First-principles data

We ran DFT (r2SCAN) on triclinic YSbO4 (P-1) and found that its elastic stiffness constant C45 is -5.5 GPa, its elastic stiffness constant C46 is -1.8 GPa and its elastic stiffness constant C56 is -13.9 GPa. We ran r²SCAN+rVV10 on rhombohedral La8GeSe4S3 (R-3m) and found that its elastic stiffness constant C11 is 128 GPa, its elastic stiffness constant C12 is 40.4 GPa, its elastic stiffness constant C13 is 59.5 GPa, its elastic stiffness constant C33 is 110 GPa, its elastic stiffness constant C44 is 62.6 GPa and its elastic stiffness constant C14 is -27.0 GPa. We ran DFT (r2SCAN) on tetragonal BaCu2F8 (I-4) and found that its elastic stiffness constant C16 is -0.8 GPa. We ran r²SCAN+rVV10 on triclinic C18H32O22Y2 (P-1) and found that its elastic stiffness constant C24 is -2.7 GPa, its elastic stiffness constant C25 is -3.1 GPa, its elastic stiffness constant C26 is -15.7 GPa, its elastic stiffness constant C34 is 7.0 GPa, its elastic stiffness constant C35 is -5.7 GPa and its elastic stiffness constant C36 is -11.4 GPa. When tetragonal V5Cr4Ir (P4/mmm) is calculated with DFT (r2SCAN), the elastic stiffness constant C11 is 306 GPa, the elastic stiffness constant C12 is 70.7 GPa, the elastic stiffness constant C13 is 71.7 GPa, the elastic stiffness constant C33 is 310 GPa, the elastic stiffness constant C44 is 53.1 GPa and the elastic stiffness constant C66 is 64.6 GPa. When trigonal Ti3NbIn2C2 (P3m1) is calculated with DFT (r2SCAN), the elastic stiffness constant C11 is 306 GPa, the elastic stiffness constant C12 is 77.9 GPa, the elastic stiffness constant C13 is 73.2 GPa, the elastic stiffness constant C33 is 272 GPa, the elastic stiffness constant C44 is 99.5 GPa and the elastic stiffness constant C14 is -4.1 GPa. When tetragonal Ti4Ru5Zn (P4/mmm) is calculated with DFT (r2SCAN), the elastic stiffness constant C11 is 416 GPa, the elastic stiffness constant C12 is 132 GPa, the elastic stiffness constant C13 is 131 GPa, the elastic stiffness constant C33 is 380 GPa, the elastic stiffness constant C44 is 86.4 GPa and the elastic stiffness constant C66 is 104 GPa. When monoclinic CaFeF5 (C2/c) is calculated with r²SCAN+U, the elastic stiffness constant C44 is 36.1 GPa, the elastic stiffness constant C55 is 59.7 GPa, the elastic stiffness constant C66 is 17.9 GPa, the elastic stiffness constant C15 is 57.8 GPa, the elastic stiffness constant C25 is -19.2 GPa and the elastic stiffness constant C35 is -22.6 GPa. When triclinic Co5RhIr4 (P-1) is calculated with DFT (r2SCAN), the elastic stiffness constant C24 is -27.3 GPa, the elastic stiffness constant C25 is 26.7 GPa, the elastic stiffness constant C26 is 37.0 GPa, the elastic stiffness constant C34 is 6.1 GPa, the elastic stiffness constant C35 is -57.7 GPa and the elastic stiffness constant C36 is 14.9 GPa. When trigonal CsLaFeZr6Cl18 (P-31c) is calculated with r²SCAN+rVV10, the elastic stiffness constant C11 is 36.4 GPa, the elastic stiffness constant C12 is 13.6 GPa, the elastic stiffness constant C13 is 13.3 GPa, the elastic stiffness constant C33 is 38.6 GPa, the elastic stiffness constant C44 is 10.2 GPa and the elastic stiffness constant C15 is -2.0 GPa. We ran DFT (r2SCAN) on monoclinic Mg2Pt2Ga3 (C2/m) and found that its elastic stiffness constant C11 is 165 GPa, its elastic stiffness constant C12 is 70.8 GPa, its elastic stiffness constant C13 is 65.3 GPa, its elastic stiffness constant C22 is 202 GPa, its elastic stiffness constant C23 is 93.5 GPa and its elastic stiffness constant C33 is 176 GPa. When tetragonal ZrPd7Sb2 (I4/mmm) is calculated with DFT (r2SCAN), the elastic stiffness constant C11 is 177 GPa, the elastic stiffness constant C12 is 131 GPa, the elastic stiffness constant C13 is 125 GPa, the elastic stiffness constant C33 is 196 GPa, the elastic stiffness constant C44 is 71.4 GPa and the elastic stiffness constant C66 is 54.3 GPa. When monoclinic Zr2TiPd4As4 (Pm) is calculated with DFT (r2SCAN), the elastic stiffness constant C11 is 170 GPa, the elastic stiffness constant C12 is 102 GPa, the elastic stiffness constant C13 is 94.1 GPa, the elastic stiffness constant C22 is 196 GPa, the elastic stiffness constant C23 is 115 GPa and the elastic stiffness constant C33 is 244 GPa. When orthorhombic La2NiIr (Amm2) is calculated with DFT (r2SCAN), the elastic stiffness constant C11 is 101 GPa, the elastic stiffness constant C12 is 71.7 GPa, the elastic stiffness constant C13 is 71.1 GPa, the elastic stiffness constant C22 is 110 GPa, the elastic stiffness constant C23 is 52.0 GPa and the elastic stiffness constant C33 is 86.7 GPa. We ran DFT (r2SCAN) on tetragonal ordered SrMg0.5Zn0.5 (P4/mmm) and found that its elastic stiffness constant C11 is 45.8 GPa, its elastic stiffness constant C12 is 5.4 GPa, its elastic stiffness constant C13 is 16.6 GPa, its elastic stiffness constant C33 is 36.1 GPa, its elastic stiffness constant C44 is 20.6 GPa and its elastic stiffness constant C66 is 8.8 GPa. When rhombohedral GeSb6Te10 (R-3m) is calculated with r²SCAN+rVV10, the elastic stiffness constant C11 is 80.8 GPa, the elastic stiffness constant C12 is 19.1 GPa, the elastic stiffness constant C13 is 19.8 GPa, the elastic stiffness constant C33 is 36.8 GPa, the elastic stiffness constant C44 is 22.7 GPa and the elastic stiffness constant C14 is -11.4 GPa. When TiPdIn2 (P4/mmm) is calculated with DFT (r2SCAN), the elastic stiffness constant C11 is 159 GPa, the elastic stiffness constant C12 is 74.7 GPa, the elastic stiffness constant C13 is 95.2 GPa, the elastic stiffness constant C33 is 131 GPa, the elastic stiffness constant C44 is 76.1 GPa and the elastic stiffness constant C66 is 54.8 GPa. We ran r²SCAN+rVV10 on monoclinic Ag2CdSnSe2S2 (C2) and found that its elastic stiffness constant C11 is 70.5 GPa, its elastic stiffness constant C12 is 49.0 GPa, its elastic stiffness constant C13 is 45.0 GPa, its elastic stiffness constant C22 is 61.7 GPa, its elastic stiffness constant C23 is 51.4 GPa and its elastic stiffness constant C33 is 71.4 GPa. When triclinic Cs6U5O12(AsO4)4 (P-1) is calculated with DFT (r2SCAN), the elastic stiffness constant C24 is 6.6 GPa, the elastic stiffness constant C25 is 8.3 GPa, the elastic stiffness constant C26 is 6.9 GPa, the elastic stiffness constant C34 is -2.3 GPa, the elastic stiffness constant C35 is 16.7 GPa and the elastic stiffness constant C36 is 5.3 GPa. We ran DFT (r2SCAN) on Hf4CoGa3 (Pmm2) and found that its elastic stiffness constant C11 is 157 GPa, its elastic stiffness constant C12 is 137 GPa, its elastic stiffness constant C13 is 83.9 GPa, its elastic stiffness constant C22 is 189 GPa, its elastic stiffness constant C23 is 71.5 GPa and its elastic stiffness constant C33 is 269 GPa. When orthorhombic Sr2ScAlS5 (Cmc2_1) is calculated with DFT (r2SCAN), the elastic stiffness constant C11 is 124 GPa, the elastic stiffness constant C12 is 29.5 GPa, the elastic stiffness constant C13 is 30.9 GPa, the elastic stiffness constant C22 is 72.8 GPa, the elastic stiffness constant C23 is 41.3 GPa and the elastic stiffness constant C33 is 71.6 GPa. When monoclinic Na2Ge3P3 (C2/m) is calculated with DFT (r2SCAN), the elastic stiffness constant C11 is 45.8 GPa, the elastic stiffness constant C12 is 15.0 GPa, the elastic stiffness constant C13 is 21.7 GPa, the elastic stiffness constant C22 is 136 GPa, the elastic stiffness constant C23 is 15.3 GPa and the elastic stiffness constant C33 is 55.9 GPa. When monoclinic Mn7CrO16 (P2/m) is calculated with r²SCAN+U, the elastic stiffness constant C11 is 224 GPa, the elastic stiffness constant C12 is 34.9 GPa, the elastic stiffness constant C13 is 80.3 GPa, the elastic stiffness constant C22 is 220 GPa, the elastic stiffness constant C23 is 77.6 GPa and the elastic stiffness constant C33 is 179 GPa. When monoclinic ZnTa2(P2O7)3 (P2_1/c) is calculated with DFT (r2SCAN), the elastic stiffness constant C11 is 127 GPa, the elastic stiffness constant C12 is 3.5 GPa, the elastic stiffness constant C13 is 30.4 GPa, the elastic stiffness constant C22 is 130 GPa, the elastic stiffness constant C23 is -14.6 GPa and the elastic stiffness constant C33 is 103 GPa.